At the DD-r²SCANH level, cubic Tm$_{3}$ScS$_{6}$ (Ia-3) (remark: 4f levels left out) shows a calculated VBM–CBM gap of 3.6 eV.

At the r²SCAN+rVV10 level, Al3SbO6 (P-3) shows an average volume per atom of 11 Å^3/atom.

At the r²SCAN+rVV10 level, trigonal In$_{2}$SbTe$_{5}$ (P-3m1) shows a net spin moment of 0.0 μB per atom.

At the r2SCAN level, wurtzite LiF(11-20) surface shows an E$_{surf}$ of 0.6 J m⁻². Measurements on LiF (Fm-3m) find a surface energy of 0.34 J/m² (single crystal, solid-vapour).

At the r2SCAN level, hexagonal Ti$_{8}$Si (P6/mmm) shows a net spin moment of 0.0 μB per atom.

According to r2SCAN, orthorhombic NaYbSiO$_{4}$ (Pnma) has a B$_{0}$ of 108 GPa.

According to r²SCAN+rVV10, Zn2AlO2(AsO4) (P21/m) has a net spin moment of 0.0 μB per atom.

According to r²SCAN+U, tetragonal Mn$_{2}$SnO$_{6}$ (P4$_{2}$/mnm) has a ρ of 5.88 g/cm³.